DFT results

a hole in rutile SnO2 at strains of 0% and −3% / PBEsol+U / self-trapping energy: 0.871 eV / hopping barrier: 0.481 eV / optical depth: 2.36 eV
h⁺ in In$_{2}$O$_{3}$ (corundum) at −1% and −1% strain / PBEsol+U / self-trapping energy: 0.738 eV / hopping barrier: 0.420 eV / optical depth: 2.05 eV